Calculated properties

When TlI (Fm3̄m) is calculated with LDA, the compression modulus is 22 GPa. As measured, TlI (Cmcm) has a bulk modulus of 17.1 GPa.
We ran PBE on GaAlN2 (P3m1) (-3.6% biaxial strain in the (0001) plane) and found that its V/N is 11 Å³/atom.
When Mg4SeTe3 (P4mm) is calculated with MACE-MPA-0 (machine-learned potential) (remark: doubtful: it includes the strain energy of another functional's geometry), the ΔE_f is -0.9 eV/atom.
We ran PBE+U on CoTeO₄ (P2₁/c) and found that its V/N is 12 Å³/atom.
When Nb8C5 (R-3m) is calculated with PBE, the ΔE_f is -0.6 eV/atom.
When hcp Co (-0.8% biaxial strain in the (0001) plane) is calculated with MEAM (force field), the strain energy per atom is 1.678 meV/atom and the half-trace of the in-plane stress tensor (compression negative) is -3.107 GPa.
When Mo₄ZrRuN₆ (P3m1) is calculated with WC, the V/N is 10 Å³/atom.
When VMgAsO₆ (Cm) is calculated with r²SCAN, the V/N is 12 Å³/atom.
We ran PET-OMat-S (machine-learned potential) on Mo₂TiN₃ (P6₃/mmc) and found that its wavenumber of the lowest-lying optical phonon at the Brillouin zone centre (negative if imaginary) is 88.39 1/cm.
We ran PBE+D3(BJ) on Sn3ZnO4 (Pmm2) (remark: without LO-TO splitting) and found that its highest Γ-point phonon frequency is 536 1/cm.
We ran WC on eta2-AlCu (C2/m) and found that its electronic density of states near the Fermi level (within about 0.2 eV) is 0.204 states/eV per atom.
When SiGe7 (Cm) is calculated with Tersoff (force field), the V/N is 22 Å³/atom.